{"compound": "orthorhombic B2O3", "space_group": "Pbcn", "system": "temperature: 300", "experiment": "B2O3 (amorphous): thermal conductivity = 0.58 W/(m K) (300 K)", "method": "Boltzmann equation in PET-MAD, on a structure that the potential relaxed and DFT didn't", "mean LTC at 300 K (phonon Boltzmann equation, machine-learned force field) [W m⁻¹ K⁻¹]": 78.69, "phonon thermal conductivity in the direction of highest conductivity at 300 K from Boltzmann transport calculations with an ML potential [W m⁻¹ K⁻¹]": 88.48, "κ_L along the lowest-κ direction at 300 K (MLIP, BTE) [W m⁻¹ K⁻¹]": 67.07, "ratio of largest to smallest principal lattice thermal conductivity at 300 K from the phonon Boltzmann equation with a machine-learnt potential": 1.32, "isotropic average of κ_l at 300 K in the absence of isotopic disorder (MLFF-based Boltzmann transport calculation) [W m⁻¹ K⁻¹]": 80.52, "mode-averaged relative phonon linewidth ⟨Γ/ω⟩ (MLFF + BTE, 300 K) [%]": 0.39}
{"compound": "α-MnSe", "space_group": "Fm-3m", "system": "(100) facet", "method": "r²SCAN+U", "valence band maximum below the vacuum level [eV]": 5.06}
{"compound": "rhombohedral Hf4NH5", "space_group": "R3m", "method": "HSE06, intrinsic part, bands filled at 300 K", "σ_SH (HSE06) [ħ/e S/cm]": -895, "HSE06 intrinsic SHC for a spin current polarized along its flow direction [ħ/e S/cm]": 91}
{"compound": "monoclinic Si2Te3", "space_group": "C2/m", "experiment": "Si2Te3 (hexagonal, P-31c): band gap = 1.89 eV", "method": "HSE", "calculated electronic band gap [eV]": 2.49}
{"compound": "monoclinic Mo2Te3Se", "space_group": "Pm", "method": "HSE", "calculated electronic band gap [eV]": 1.22}
{"compound": "orthorhombic Pt2SiS2", "space_group": "Pbcn", "system": "(120) facet", "method": "r²SCAN", "E_surf [J/m2]": 0.80}
{"compound": "orthorhombic Hf4WMoTe4", "space_group": "Cmmm", "method": "r²SCAN+rVV10", "average volume per atom [Å³/atom]": 23.2}
{"compound": "rhombohedral BaZnSnWO6", "space_group": "R3m", "method": "DD-RSH-CAM with spin-orbit coupling", "calculated difference between the lowest direct and fundamental band gaps (E_dir − E_g) in DD-RSH-CAM [eV]": 0.27}
{"compound": "CuSeS", "space_group": "P213", "method": "r²SCAN+rVV10", "a* minus b* in the CIE L*a*b* colour space": 9.0}
{"compound": "rhombohedral PbBi3", "space_group": "R-3m", "method": "r²SCAN+rVV10", "K_0 [GPa]": 39}
{"compound": "trigonal Ca2PtInGaAs3", "space_group": "P-3m1", "method": "r²SCAN+rVV10", "magnetization M [μB/atom]": 0.00}
{"compound": "cubic RbBaSnNbO6", "space_group": "F-43m", "system": "temperature: 300", "method": "r²SCAN", "lattice contribution to the thermal conductivity at 300 K, maximized over direction (Boltzmann equation, r2SCAN functional) [W m⁻¹ K⁻¹]": 9.23, "isotropic average of the lattice thermal conductivity tensor at 300 K without isotopic disorder (phonon Boltzmann equation, r2SCAN meta-GGA) [W m⁻¹ K⁻¹]": 9.36, "relative weight of four-phonon processes in the scattering of heat-conducting phonons at 300 K (r2SCAN Boltzmann transport) [%]": 4.0, "phonon mean free path at 50% cumulative lattice thermal conductivity at 300 K (BTE, r2SCAN) [nm]": 43.0, "κ_lat along the a axis at 300 K from the phonon Boltzmann equation in r2SCAN [W m⁻¹ K⁻¹]": 9.23, "r2SCAN lattice thermal conductivity κ_L in the b direction at 300 K from the phonon Boltzmann equation [W m⁻¹ K⁻¹]": 9.23}
{"compound": "cubic Mg2GeO4", "space_group": "Fd-3m", "system": "temperature: 300", "method": "HSE", "component of the lattice thermal conductivity tensor along c at 300 K (DFT-HSE06, BTE) [W m⁻¹ K⁻¹]": 31.52}
{"compound": "chalcopyrite CuGaTe2", "experiment": "formation enthalpy = -0.4358 eV/atom", "method": "HSE06+D3", "formation energy [eV per atom]": -0.34}
{"compound": "cubic Bi13O20", "space_group": "I23", "method": "r²SCAN", "formation energy [eV per atom]": -1.25}
{"compound": "rhombohedral Pd2Be", "space_group": "R-3m", "method": "r²SCAN", "magnetization M [μB/atom]": 0.00}
{"compound": "rhombohedral CdHfN2", "space_group": "R-3m", "system": "temperature: 600, bands: hse06, carriers: holes, doping: 19", "method": "r²SCAN's bands fitted to HSE06's (with spin-orbit coupling)", "E_g used (HSE06+SOC) [eV]": 2.76}
{"compound": "Sr3SnSe2S2", "space_group": "Cm", "method": "HSE", "calculated lowest direct bandgap [eV]": 1.12}
{"compound": "AgAl3As2Se2", "space_group": "P-4m2", "method": "r²SCAN", "crystal density [g/cm^3]": 4.34, "formation energy with respect to competing phases [meV per atom]": 19, "crystal binding energy relative to isolated atoms [eV per atom]": 3.72}
{"compound": "tetragonal Fe3Be2Si3", "space_group": "P4/mmm", "method": "GGA-PBEsol", "G-modulus [GPa]": 162, "Young's modulus E [GPa]": 392}
{"compound": "monoclinic Sm4Al2O9", "space_group": "P2_1/c", "system": "temperature: 300", "method": "Boltzmann equation in r²SCAN", "lattice thermal conductivity anisotropy ratio κ_max/κ_min at 300 K (BTE, r2SCAN)": 1.20, "average frequency-normalised phonon broadening at 300 K at the r2SCAN level [%]": 3.8, "wave-like tunneling fraction of the lattice thermal conductivity at 300 K from the Boltzmann transport equation with r2SCAN [%]": 39.27}
{"compound": "orthorhombic Ho2NiGe6", "space_group": "Cmce", "system": "spin-restricted", "method": "r²SCAN", "average volume per atom [Å³/atom]": 18.6}
{"compound": "rhombohedral Mg4Ni6Ge2AsO16", "space_group": "R3m", "system": "double counting: following, bands: r2scan, kelvin: 600, wavelength: 5000", "method": "r²SCAN+DMFT at 600 K with no U on the anions, paramagnetic, from the conductivity under 0.5 eV", "plasma energy from the DMFT conductivity integrated up to 0.5 eV [eV]": 1.93}
{"compound": "CsNaV2O6", "space_group": "C2/c", "method": "DD-r²SCANH with spin-orbit coupling", "calculated electronic band gap [eV]": 6.51}